First-principles data

Formula  Symmetry  Functional  Remark  Formation energy [eV/atom]
Au$_2$BiGaO$_4$  P-3m1  r²SCAN  -  -0.9
ZrPtS$_4$  C2/m  r²SCAN+SOC  doubtful: it includes the strain energy of another functional's geometry  -1.1
Pb$_5$STe$_4$  I4/mmm  r²SCAN  -  -0.5
W$_2$Co$_3$Ni$_3$  Pmmm  PBEsol  -  0.0